Calculated properties

With revPBE, we obtain for ordered Al0.75In0.25P [P-43m] (remark: doubtful: it includes the strain energy of another functional's geometry) a mixing energy relative to InP and AlP in the F-43m structure of 13.67 meV atom⁻¹.